Computed values

## PbTe (P63/mmc), +1.6% uniaxial strain along [11-20]
DFT-HSE06 results
lattice constant a: 4.532 Å
lattice parameter c: 7.879 Å
density ρ: 7.853 g/cm3
average nearest-neighbor distance ⟨dNN⟩: 3.281 Å
shortest Te–neighbor distance in the first coordination shell: 3.281 Å
largest Te–ligand distance in the first coordination shell: 3.288 Å
lab value: unstrained PbTe (altaite, Fm-3m): density 8.2 g/cm³

## K2Tl3InBr6 (C2), +0.5% biaxial strain in the (001) plane
DFT-r2SCAN results
lattice constant a: 8.173 Å
cell length b: 14.24 Å
lattice parameter c: 8.085 Å
density ρ: 4.821 g/cm3
average nearest-neighbor distance ⟨dNN⟩: 3.304 Å
shortest Br–neighbor distance in the first coordination shell: 3.288 Å

## Cd3Zn3S5Se (P3m1)
DFT-r2SCAN results
lattice constant a: 4.003 Å
lattice parameter c: 19.82 Å
density ρ: 4.664 g/cm3
average nearest-neighbor distance ⟨dNN⟩: 2.395 Å

## orthorhombic InGa2N2As (Imm2), under biaxial strain of -1.5% in the (001) plane
DFT-r2SCAN results
lattice constant a: 3.435 Å
cell length b: 3.574 Å
lattice parameter c: 15.43 Å
density ρ: 6.262 g/cm3
average nearest-neighbor distance ⟨dNN⟩: 2.093 Å
shortest As–neighbor distance in the first coordination shell: 2.358 Å